Formula & Symmetry & Case & Functional & Fraction of the ballistic conductance carried by surface states (more than 75% of their weight within 5 Å of the surface) [%] \\
\hline
orthorhombic titanium monosilicide & Pnma, #62 & freestanding (100) thin film (t = 2.93 nm), 36 atomic layers, both faces Ti-terminated and cut 0.86 Å above the next Si layer, 300 K, current along [010], by projection on atomic spheres & r²SCAN & 2 \\
tetragonal niobium arsenide & I41md, #109 & freestanding (001) thin film (t = 2.95 nm), 20 atomic layers, unlike faces with the top one Nb-terminated, with 8.3 F atoms/nm² adsorbed in an ordered layer on the top face, 300 K, current along the less conductive in-plane <100> axis, by projection on atomic spheres & r²SCAN & 40 \\